Computed values

We ran r2SCAN meta-GGA on Ca₂Cu₃O₅ (Cmmm) and found that its root-mean-square displacement of oxygen atoms along a at 298 K is 0.077 Å, its r.m.s. amplitude of vibration of oxygen parallel to the b axis at 298 K is 0.074 Å and its rms vibrational amplitude of oxygen in the c direction at 298 K is 0.118 Å.
We ran r2SCAN+U on CoMn4O8 (C2/m) and found that its root-mean-square displacement of oxygen atoms along a at 298 K is 0.071 Å, its r.m.s. amplitude of vibration of oxygen parallel to the b axis at 298 K is 0.069 Å and its rms vibrational amplitude of oxygen in the c direction at 298 K is 0.078 Å.